Compound & Symmetry & Case & Method & Highest power factor normalised by the relaxation time at room temperature [×10¹⁰ W/(m K² s)] & Highest power factor normalised by the relaxation time at 600 K [×10¹⁰ W/(m K² s)] & Highest power factor normalised by the relaxation time at 900 K [×10¹⁰ W/(m K² s)] \\
\hline
AlFO₄Sr₃ & I4/mcm & holes in the valence band & r2SCAN + SOC & 18 & 33 & 37 \\